A sheet of yellow thallium iodide (1 monolayer) was studied in rev-vdW-DF2, where its conduction band minimum below the vacuum level equals 2.7 eV. When TlI (Cmcm) is measured, the electron affinity is 3 eV.